| Formula | Symmetry | Case | Theory | Remark | Result |
|---|---|---|---|---|---|
| CuNiF6 | R-3 | at 600 K | r2SCAN+U | - | median free path (heat carriers) 10 nm; median speed (heat carriers) 3.3 km/s; median lifetime (heat carriers) 2.7 ps |
| ZnPt3O6 | Cmmm | at 600 K | r2SCAN meta-GGA | - | lattice thermal conductivity within one 100 nm grain (a) 5.5 W/(m K); lattice thermal conductivity within one 100 nm grain (b) 5.0 W/(m K); lattice thermal conductivity within one 100 nm grain (c) 7.8 W/(m K) |
| SrCa5S6 | C2/m | free holes | r2SCAN+SOC | - | Seebeck coefficient at 600 K (doping 1e+18 per cm³) 647 μV/K; Seebeck coefficient at 600 K (doping 1e+19 per cm³) 450 μV/K; Seebeck coefficient at 600 K (doping 1e+20 per cm³) 261 μV/K; Seebeck coefficient at 600 K (doping 1e+21 per cm³) 110 μV/K |
| La3BiS6 | R-3 | - | r2SCAN+rVV10 and r2SCAN | - | electron Frohlich coupling 2.25; electron polaron binding 82 meV; electron polaron mass 1.9 m_e; hole Frohlich coupling 2.18; hole polaron binding 79 meV; hole polaron mass 1.7 m_e |
| Sr6Y2Al4O15 | C2 | conduction electrons | HSE06+SOC | - | highest power factor over relaxation time (300 K) 2.7 ×10¹⁰ W/(m K² s); highest power factor over relaxation time (600 K) 7.4 ×10¹⁰ W/(m K² s); highest power factor over relaxation time (900 K) 13 ×10¹⁰ W/(m K² s) |
| V4Fe2Si5 | Ibam | - | r2SCAN meta-GGA | - | rms displacement along one axis at 0 K (V) 0.040 Å; rms displacement along one axis at 0 K (Fe) 0.039 Å; rms displacement along one axis at 0 K (Si) 0.045 Å |
| Sr2Sb2O7 | Imma | - | r2SCAN meta-GGA | - | vibrational free energy (50 K) 65 meV/atom; vibrational free energy (100 K) 63 meV/atom; vibrational free energy (200 K) 53 meV/atom; vibrational free energy (298 K) 36 meV/atom; vibrational free energy (600 K) -53 meV/atom; vibrational free energy (1000 K) -227 meV/atom |
| HgAs2O6 | P-31m | T/K = 300 | r2SCAN meta-GGA | - | lattice thermal conductivity 8.7 W/(m K); isotopically pure lattice thermal conductivity 8.7 W/(m K); lattice thermal conductivity in 100 nm grains 6.9 W/(m K); lattice thermal diffusivity 3.4 mm²/s; isochoric heat capacity 2.55 MJ/(m³ K); heat capacity weighted anharmonic linewidth percent of frequency 1.1 |
| Ru2AsP3 | Pm | - | r2SCAN meta-GGA | - | energy of formation -0.62 eV per atom |
| γ-CuMoO4 | P-1 | - | r2SCAN and HSE06 | - | highest polar longitudinal frequency 1009 cm-1 |
| Sr2Bi2Te5 | P-3m1 | - | r2SCAN+rVV10 | - | rms displacement along one axis at 298 K (Sr) 0.107 Å; rms displacement along one axis at 298 K (Bi) 0.121 Å; rms displacement along one axis at 298 K (Te) 0.107 Å |
| GdCuO3 | Pnma | - | r2SCAN meta-GGA | - | vibrational free energy (50 K) 62 meV/atom; vibrational free energy (100 K) 60 meV/atom; vibrational free energy (200 K) 50 meV/atom; vibrational free energy (298 K) 33 meV/atom; vibrational free energy (600 K) -57 meV/atom; vibrational free energy (1000 K) -233 meV/atom |
| monoclinic dysprosia | C2/m | T/K = 300 | r2SCAN meta-GGA | - | cubic forces at classical thermal displacements percent of harmonic 15; four phonon percent of heat carrying phonons scattering 14; tunnelling percent of conductivity 13 |
| L10 NiCu | P4/mmm | T/K = 600 | r2SCAN meta-GGA | - | median free path (heat carriers) 4.9 nm; median speed (heat carriers) 2.8 km/s; median lifetime (heat carriers) 1.6 ps |
| TiNb3O6 | R-3 | O(1s) photoemission peak | HSE06 hybrid DFT | - | binding energy from the valence band top 529.41 eV |
| iridium disulfide (IrS2) | Pnma | free holes | HSE06+SOC | - | Seebeck coefficient at 900 K (doping 1e+18 per cm³) 544 μV/K; Seebeck coefficient at 900 K (doping 1e+19 per cm³) 546 μV/K; Seebeck coefficient at 900 K (doping 1e+20 per cm³) 351 μV/K; Seebeck coefficient at 900 K (doping 1e+21 per cm³) 156 μV/K |
| Lu2ZrO5 | Cmcm | - | r2SCAN meta-GGA | - | static permittivity 11.8 |
| In3AsSe3 | Pmn2_1 | - | r2SCAN+SOC | The undoped crystal's own electrons and holes change the coefficient by 10 μV/K or more up to 10¹⁸ per cm³ at 600 K and up to 10¹⁹ at 900 K, and the second set's often at heavier doping and lower temperature too. Those values, of which some even have their sign reversed, hang on the gap, and on giving electrons and holes the same relaxation time. r2SCAN usually makes a gap too narrow. HSE06 gives these bands a gap of 1.01 eV | undoped Seebeck coefficient with scattering by density of states (300 K) -889 μV/K; undoped Seebeck coefficient with scattering by density of states (600 K) -433 μV/K; undoped Seebeck coefficient with scattering by density of states (900 K) -284 μV/K |
| Ba3Ga2Al3 | P6_3/mmc | - | r2SCAN meta-GGA | - | resistivity at 300 K (a) 84 μΩ cm; resistivity at 300 K (c) 130 μΩ cm |
| SrZnOS | P63mc | - | r2SCAN meta-GGA | signs depend on the cell's orientation | second-harmonic coefficient (d33) -4.07 pm/V; second-harmonic coefficient (d31) -0.15 pm/V |
| LiMnF4 | P2_1/c | - | r2SCAN+U | - | highest phonon frequency 694 cm-1; highest longitudinal phonon frequency at gamma 694 cm-1; mean phonon frequency 301 cm-1; Debye temperature of the mean phonon frequency 578 K; widest phonon gap 15 cm-1; zero point energy 56.1 meV/atom |
| Ca2MgPtO6 | P2_1/c | T/K = 600 | r2SCAN meta-GGA | - | lattice thermal conductivity within one 100 nm grain (a) 2.2 W/(m K); lattice thermal conductivity within one 100 nm grain (b) 2.2 W/(m K); lattice thermal conductivity within one 100 nm grain (c) 2.5 W/(m K) |
| Nd4O4Se3 | Amm2 | at 600 K | r2SCAN meta-GGA | - | lattice thermal conductivity 2.6 W/(m K); isotopically pure lattice thermal conductivity 2.6 W/(m K); lattice thermal conductivity in 100 nm grains 2.1 W/(m K); lattice thermal diffusivity 1.3 mm²/s; isochoric heat capacity 1.99 MJ/(m³ K); heat capacity weighted anharmonic linewidth percent of frequency 3.1 |
| Ca3SnF2 | Cmcm | conduction electrons | r2SCAN+SOC | The undoped crystal's own electrons and holes change the coefficient by 10 μV/K or more up to 10¹⁸ per cm³ at 900 K, and the second set's often at heavier doping and lower temperature too. Those values hang on the gap, and on giving electrons and holes the same relaxation time. r2SCAN usually makes a gap too narrow. HSE06 gives these bands a gap of 1.39 eV | Seebeck coefficient at 900 K (doping 1e+18 per cm³) -708 μV/K; Seebeck coefficient at 900 K (doping 1e+19 per cm³) -536 μV/K; Seebeck coefficient at 900 K (doping 1e+20 per cm³) -340 μV/K; Seebeck coefficient at 900 K (doping 1e+21 per cm³) -160 μV/K |